Simulation summary

amorphous InGaZnO4 of low density (5.24 g/cm³), O atom (bonded to 2 In and 1 Zn; 3.99 Å from the defect) at an O vacancy holding two H (charge 0; as two H on metals; the missing O was bonded to 2 Ga and 1 Zn; nearest metals Ga at 1.7 Å, Ga at 1.9 Å, Zn at 3.4 Å, In at 3.9 Å and Ga at 4.1 Å)
functional: LAK on r²SCAN geometries
remark: such values missed their lab check; a learned potential made the glass
C_Q (e²qQ/h) of ¹⁷O: 4.88 MHz